Cu2ZnGeTeS3 in #8 (elements: metals) was studied in r2SCAN, where its energy of the cheapest swap of two unlike atoms equals 0.17 eV.